Calculated properties

crystal & symmetry & functional & magnetization [T] \\
\hline
Zr₂NpF₁₁ & Ibam & r²SCAN+U & 0.21 \\